Calculated properties

According to r2SCAN+rVV10 + harmonic transition-state theory on rescaled rev-vdW-DF2 geometries and vibrations, migration of the H atom deeper into PtSi at its Si-terminated (011) surface (axes b < a < c, the most weakly bound atom of an adsorbed layer of 10.1 H atoms/nm² (8 per cell), with the others left on the surface, from its most stable site on the surface to that up to 2.37 Å deep, no tunneling) (remark: not checked against measurements; metastable, as a structure with two adatoms bonded lies lower) has a log10 of the rate constant in s⁻¹ (200 °C) of -2.9, a log10 of the rate constant in s⁻¹ (300 °C) of -0.2 and a log10 of the rate constant in s⁻¹ (400 °C) of 1.8.
According to rev-vdW-DF2 + harmonic transition-state theory, the outward N diffusion step at the RuAl(110) surface terminated by Al and Ru (initial state: most stable subsurface site down to 2.15 Å, final state: most stable surface site, 1.3 N atoms nm⁻²) (remark: not checked against measurements) has a log10 of the rate constant in s⁻¹ (200 °C) of 10.1, a log10 of the rate constant in s⁻¹ (300 °C) of 10.6 and a log10 of the rate constant in s⁻¹ (400 °C) of 11.0.
At the transition-state theory on r2SCAN+rVV10 level, the reaction Si-N + CH3OH → Si-OCH3 + H-N of one molecule with one Si-N bond in amorphous SiOCN with 11 at.% H (Si40O40N18C10H14 model) (for a single 1.74 Å bond selected for its low transition-state energy, attacked Si coordinated by 1 O and 3 N, leaving N by 3 Si at 110° and 115° to that bond) (remark: not checked against measurements; the glass is a bond-switching model; may be several orders of magnitude too high; the attacked bond doesn't fully break; no tunnelling or back reaction) shows a log10 of the rate constant in s⁻¹ (once the molecule is beside the bond, 25 °C) of -0.5 and a log10 of the rate per bond in s⁻¹ (in equilibrium with the gas at 1 bar, 25 °C) of -0.5.
At the rev-vdW-DF2 + harmonic transition-state theory level, inward migration of atomic fluorine at the (111) surface of iridium (the most weakly bound atom of an adsorbed layer of 10.3 F atoms/nm² (6 per cell), with the others left on the surface, from its most stable site on the surface to that 2.15 to 4.3 Å deep) (remark: not checked against measurements; rough, as the saddle is mainly a motion of other atoms; the saddle leads to a state with a displaced host atom) shows a log10 of the rate constant in s⁻¹ (200 °C) of -53.7, a log10 of the rate constant in s⁻¹ (300 °C) of -42.2 and a log10 of the rate constant in s⁻¹ (400 °C) of -34.0.